{"formula": "monoclinic HfO2", "sg": "P21/c", "case": "Co on Hf's site, charge -2, spin 3/2, about C1 symmetry, nucleus: Hf with 7 O at 1.97 to 2.29 Å, 3.84 Å from the atom with the most spin", "xc": "DD-PBE0 on HSE06 geometries", "remark": "hardly checked against measurements for such a metal; the isotropic part lacks core polarization", "isotropic hyperfine coupling constant of ¹⁷⁷Hf [MHz]": 3.08, "dipolar ¹⁷⁷Hf hyperfine coupling constant T (A∥ = a_iso + 2T) [MHz]": 0.17}